First-principles data

barium lanthanum arsenide (Ba$_{2}$La$_{3}$As$_{4}$) in R$\bar{3}$m, no. 166, compare: mixture by RPBE against the same mixture => energy above the competing-phase mixture (RPBE) 17 meV per atom
scandium hafnium oxide (Sc$_{2}$Hf$_{5}$O$_{13}$) in P1, no. 1, compare: mixture by RPBE against the same mixture => energy above the competing-phase mixture (RPBE) 41 meV per atom